Computed values

compound  system  functional  remark  result  observed
Pm3̄m PrMg(100) contact on Pnma Ca₂SiO₄(100)  -  r2SCAN+rVV10 with HSE06 band edges  this method failed a lab check: a barrier's change between two metals on one substrate; 4f levels left out  Φ_Bn 0.92 eV; Φ_Bp 5.01 eV  -
TiAl₂ contact on GaN(0001̄)  -  r2SCAN with HSE06 band edges  this method failed its lab check  Φ_Bn 0.57 eV; Φ_Bp 2.58 eV  -
Cmcm ZrSi₂(010) contact on F4̄3m HoAuSn(110)  -  r2SCAN+rVV10 with HSE06 band edges  this method failed a lab check: a barrier's change between two metals on one substrate; 4f levels left out  Φ_Bn 0.05 eV; Φ_Bp -0.01 eV  -
P-6m2 ZrTe(10-11) on P63/mmc MgMoN2(0001)  -  r2SCAN+rVV10 with HSE06 band edges  this method failed a lab check: a barrier's change between two metals on one substrate  Φ_Bn 1.47 eV; Φ_Bp -0.19 eV  -
Tl(0001) on Sc2Si2O7(110) (thortveitite structure)  -  r2SCAN+rVV10 with HSE06 band edges  -  Φ_Bn 1.54 eV  -
Ga(010) on In₂O₃(110) (bixbyite structure)  -  r2SCAN+rVV10 with HSE06 band edges  -  Φ_Bn -0.36 eV  -
Se in place of Si at the interface of NiSi2(110) on Si(110)  1.59×10¹⁴ per cm²  r²SCAN  an idealized interface; this method failed its lab check  electron Schottky barrier height 0.22 eV; p-type SBH 0.56 eV  -
LaTe contact on AlGaN₂(101̄0)  -  r2SCAN with HSE06 band edges  this method failed its lab check  Φ_Bn 1.43 eV; Φ_Bp 2.75 eV  -
ScAl3 on O-terminated diamond(001)  -  r2SCAN with HSE06 band edges  this method failed its lab check  Φ_Bn 3.10 eV; Φ_Bp 2.20 eV  -
Pm3̄m BaMoO₃(100) contact on I4̄3m Li₃NbO₄(100)  -  r2SCAN+rVV10 with HSE06 band edges  this method failed a lab check: a barrier's change between two metals on one substrate  Φ_Bn 1.67 eV; Φ_Bp 3.82 eV  -
Ta contact on diamond(001)  -  r2SCAN with HSE06 band edges  this method failed its lab check  Φ_Bn 4.00 eV; Φ_Bp 1.29 eV  Ta on C (diamond): Schottky barrier for holes 0.8 eV ((001) face, hydrogen-terminated surface, I-V)
Er₃Si₅ contact on Si(001), with interfacial Ba  -  r2SCAN with HSE06 band edges  this method failed its lab check; 4f levels left out  Φ_Bn 0.26 eV; Φ_Bp 0.86 eV  -